LaInF6 [Fm-3m, #225], (001) biaxial strain, ε∥ = +2%, ε⊥ = 0 by PBEsol => calculated bandgap energy 5.82 eV